DFT results

- Ga3LaCaO7 in No. 35: r2SCAN+U, at the ground state's structure estimated energy of the trivalent cerium 5d state below the bottom of the conduction band -0.26 eV
- Y3Sc2Ga3O12 in Ia-3d: r2SCAN+U, at the ground state's structure estimated energy of the trivalent cerium 5d state below the bottom of the conduction band 0.08 eV
- SnLa2CaO6 in No. 148: r2SCAN+U, at the ground state's structure estimated energy of the trivalent cerium 5d state below the bottom of the conduction band 0.35 eV
- KYP2O7 in P21/m: r2SCAN+U, at the ground state's structure estimated energy of the trivalent cerium 5d state below the bottom of the conduction band 1.06 eV